First-principles data

| Crystal | System | Theory | Remark | log10 of the site-normalized net reaction rate in s⁻¹ at 150 °C, with competing channels neglected | log10 of the site-normalized net reaction rate in s⁻¹ at 250 °C, with competing channels neglected | log10 of the site-normalized net reaction rate in s⁻¹ at 350 °C, with competing channels neglected |
|---|---|---|---|---|---|---|
| methylated amorphous SiO2 (a model of SiOCH), with 2.8 Si-CH3 and 1.4 OH per nm² | reaction O-H* + Ru(EtCp)(NC4H4) → O-Ru(EtCp)* + pyrrole (Ru(EtCp)(NC4H4) = (ethylcyclopentadienyl)(pyrrolyl)ruthenium) at a full inhibitor layer of acetic acid (bound by AcOH + OH* → C2H3O2* + H2O; 0.7 per nm²), 1.45 nm² cell, gas at 10 Pa | transition-state theory on ωB97M-V//r2SCAN+rVV10 | not checked against measurements; no saddle was found; one patch of a glass that a learned potential made; the products lie above the transition state; the slab may have a lower form; with estimated vibrations | -13.9 | -10.6 | -8.4 |